* TiHfLa3LiO9 (20-1) in P1, triclinic: r2SCAN surface formation energy 1.3 J/m²